Computed values

We ran DFT-r2SCAN on Sb substituting for Si at the coincidence interface of C54 TiSi2(001) with Ta-terminated WC-type TaN(0001) (most stable site, one solute atom per 1.38 nm², matched at 7:19 surface cells, rotated by 4.2°, TaN strained by -1.2% and -1.8%, with a the shortest axis and c the longest) (remark: an idealized interface, with no sites tried inside the TaN; the host has moments that may be an artifact) and found that its shortest Sb-Ti distance from the solute is 2.64 Å, its shortest Sb-Si distance from the solute is 2.78 Å, its Bader charge of the Sb solute is -0.65 e and its Voronoi volume of the Sb solute is 16.1 Å³.